First-principles data

Calculations on Sc₈CAs₃Te₄ [R3̄m, No. 166] with r²SCAN yield a minimum Sc–C interatomic distance of 2.43 angstrom, a minimum Sc–As interatomic distance of 2.66 angstrom and a minimum Sc–Te interatomic distance of 2.93 angstrom. With r²SCAN, we obtain for Ca₅AgIn₄ [P4/mmm, No. 123] a minimum Ca–Ag interatomic distance of 3.23 angstrom and a minimum Ca–In interatomic distance of 3.30 angstrom. Calculations on Ba₂BiZrO₆ [P1̄, No. 2] with r²SCAN yield a minimum Zr–O interatomic distance of 2.09 angstrom, a minimum Bi–O interatomic distance of 2.23 angstrom and a minimum Ba–O interatomic distance of 2.75 angstrom. Calculations on SrAg₃In₉ [C2/m, No. 12] with r²SCAN yield a minimum Ag–In interatomic distance of 2.94 angstrom, an Ag–Ag nearest-neighbor distance of 2.95 angstrom and a minimum Sr–In interatomic distance of 3.63 angstrom.